r²SCAN gives Y<sub>2</sub>Hf<sub>2</sub>O<sub>7</sub> (yttrium hafnate) [Amm2] an energy of formation of -3.74 eV per atom.

r²SCAN+rVV10 gives Sc(OH)2Br [P21/c] a density of 3.04 g/cm³ and a cohesive energy of 4.75 eV/atom.

r²SCAN gives full-Heusler GdPd<sub>2</sub>Bi a density of 11.58 g/cm³, an energy above competing phases of 110 meV/atom, a cohesive energy of 4.36 eV/atom and a states at Fermi level of 0.27 per eV per atom.

r²SCAN predicts that Cu2B2S3 [C2/m] has an energy of formation of -0.33 eV per atom.

G0W0@r²SCAN gives RuPSe [P21/c] a least direct gap by G0W0 from r2SCAN of 1.85 eV and an excess of the least direct gap over the band gap by G0W0 from r2SCAN of 0.15 eV.

r²SCAN predicts that Pt5AuO8 [P-4m2] has a net moment of 0.06 μB per atom.

r²SCAN gives GeV<sub>5</sub>O<sub>12</sub> [Cmmm] a volume of 9.7 Å³ per atom.

r²SCAN+rVV10 predicts that 1T-SnSeS has a volume of 24.7 Å³ per atom.

optB88-vdW predicts that BeIn2Te4 [I-4] has a volume of 32.4 Å³ per atom.

r²SCAN predicts that ordered KTa<sub>0.5</sub>Nb<sub>0.5</sub>O<sub>3</sub> [R3m] has a volume of 12.8 Å³ per atom.

Experimentally, PbCO3 (orthorhombic, Pnma) has a formation enthalpy of -699.1 kJ/mol (298 K). r²SCAN gives PbCO<sub>3</sub> (lead(II) carbonate) [P2<sub>1</sub>3] an energy of formation of -1.44 eV per atom.

PBE gives MgCu<sub>4</sub>In [F-43m] a bulk modulus of 99 GPa.

r²SCAN+U predicts that Cr<sub>2</sub>VWO<sub>8</sub> [Immm] has a density of 6.30 g/cm³.

PBE predicts that CaCo<sub>2</sub> [P6<sub>3</sub>/mmc] has a largest atomic moment of 1.51 μB, a magnetisation of 0.63 T, a size of the spin polarisation at Fermi level of 68 % and a lead of parallel spins over the best other order of 52 meV per magnetic atom.

r²SCAN predicts that MgCuAs [F-43m] has a net moment of 0.00 μB per atom.

r²SCAN+rVV10 gives CdMnO3 [R-3] a net moment of 0.00 μB per atom.

r²SCAN gives LiNpCu<sub>2</sub>P<sub>2</sub> [P-3m1] an energy of formation of -0.83 eV per atom.

HSE06 predicts that Li<sub>3</sub>B<sub>2</sub>O<sub>4</sub>F [P-1] has a computed band gap of 7.32 eV.

HSE06 gives SrOsO<sub>4</sub>(OH)<sub>2</sub> [P1] a computed least direct gap of 2.85 eV.

r²SCANh gives CsLuS<sub>2</sub> [R-3m] a computed band gap of 3.02 eV.

r²SCAN gives K4V2O7 [P-1] a net moment of 0.00 μB per atom.

HSE06 gives Hg<sub>9</sub>O<sub>6</sub>Br<sub>2</sub> [P-1] a computed least direct gap of 2.33 eV.

r²SCAN+rVV10 gives KYGeS4 [P21/m] a net moment of 0.00 μB per atom.

r²SCAN predicts that LuMn<sub>5</sub>Bi<sub>6</sub> [R-3m] has a density of 9.29 g/cm³, an energy above competing phases of 42 meV/atom, a cohesive energy of 3.00 eV/atom and a states at Fermi level of 0.29 per eV per atom.